When a neutral Ge interstitial in GeSi5 (I-4m2) (30-atom cell, Ge-rich) is calculated with LDA (remark: doubtful: it includes the strain energy of another functional's geometry), the E_f is 3.2 eV.
When a (100) slab of WGeSi (Cmcm, orthorhombic) (film thickness 9.3 Å) is calculated with GGA-PBE, the electronic DOS in a window of about ±0.2 eV centered on the Fermi energy is 0.524 states/eV per atom.
We ran GGA-PBE on the (111) surface of K2WCl6 (Fm-3m) (5.8 Å film) and found that its theoretical bandgap is 0.0 eV.
When the neutral scandium vacancy (site 1 of 2) in ordered Sc0.6Al0.4N (C2/m, monoclinic) (supercell size: 30 atoms) is calculated with GGA-PBEsol (remark: doubtful), the total spin moment m_s of the cell is 0.049 Bohr magnetons and the maximum spin magnetic moment on a single atom is 0.019 Bohr magnetons.
When a (001) film of tantalum monoboride (thickness ≈ 8 Å, W substituted for the outermost Ta) is calculated with RPBE, the work function Φ is 4.0 eV.
We ran PBE+D3(BJ) on a sheet of CdGeBr6 (R3, rhombohedral) (2L) and found that its cleaving energy is 0.2 J/m².
When a (001) slab of Cd2P3I (C2/c, monoclinic) (film thickness 3.7 Å) is calculated with GGA-PBEsol, the electron affinity (EA) is 3.7 eV.
When a sheet of α-MgCl2 (R-3m) (1 layer) is calculated with LDA, the electron affinity (EA) is 2.6 eV.